Computed values

[PBEsol] CsF6KNi in F-43m: theoretical smallest direct gap = 1.781 eV